At the r2SCAN+rVV10 level, CaBeC (calcium beryllium carbide) (Pnma, no. 62) shows a mass density of 2.46 g/cm3, a decomposition energy ΔEd (compound minus competing phases) of 54 meV per atom and an E_coh per atom of 4.78 eV atom⁻¹.